Computed values

When α-Ga2O3:Si (R-3c) with Si_Ga on 3.12% of Ga sites, 1.3×10²¹ cm⁻³ (neutral dopants in a periodic supercell, undoped r2SCAN lattice parameters, without SOC) is calculated with LAK on r2SCAN geometries (remark: not checked against measurements), the band velocity relative to the undoped band's (corrected for the array's band folding, at the Fermi surface) is 0.99, the spectral weight kept by the unfolded band (at the Fermi surface) is 99 %, the share of the band on Si (at the Fermi surface) is 0.8 % and the share of the band on the replaced atom before doping (at the Fermi surface) is 1.7 %.
We ran RPBE on rescaled PBEsol geometries on the [1-12]-oriented step edge on the (110) face of Ir (space group #225) (no reconstruction, monolayer-high, from the (11 9 -1) vicinal surface with 11.1 Å wide terraces) (remark: the same calculation in r2SCAN+rVV10 missed its lab check; not converged with the slab's thickness or the k-mesh) and found that its step formation energy per period is 186 meV and its step formation energy per length is 39.1 meV/Å.
We ran r2SCAN+rVV10 on the reaction Sn-O + HF → Sn-F + H-O of one molecule with one Sn-O bond in ZnSnO3 with an amorphous structure (single 2.05 Å bond picked for low TS energy, attacked Sn 6-fold coordinated by O, leaving O 3-fold coordinated by Sn with its other bonds at 109° and 144° to this one) (remark: this method missed its lab check on reaction energies; a learned potential made the glass; other bonds change too; the search is unsure in glasses with a metal; the attacked bond doesn't fully break; the energy may include a settling of the glass) and found that its reaction energy (from the free gas and the empty glass, negative if favourable) is -0.16 eV.
When a pair made of a Ca dopant on an Al site and a Mg dopant on an Al site in AlN (charge -1, spin 1/2, about Cs symmetry, nucleus: Mg with 4 N at 2.00 to 2.08 Å, part of the defect, 2.08 Å from the atom with the most spin) is calculated with DD-PBE0 on HSE06 geometries (remark: the isotropic part lacks core polarization), the isotropic ²⁵Mg hyperfine coupling a is 3.17 MHz and the axial ²⁵Mg hyperfine coupling b (A∥ = a + 2b) is -0.37 MHz.